Calculated properties

Crystal & Space group & Method & Result \\
\hline
Al2Fe2Si & P-3m1, No. 164 & r2SCAN & elastic stiffness c33 327.7 GPa; elastic stiffness c44 89.91 GPa; Hill-averaged Poisson ratio 0.297; longitudinal sound speed in the polycrystalline material 7.517 km s⁻¹; aggregate shear-wave velocity V_S 4.040 km s⁻¹; θ_D^el 572.3 K \\
Ru4Pd5 & I4/mmm & GAM & formation enthalpy 0.2 eV atom⁻¹ \\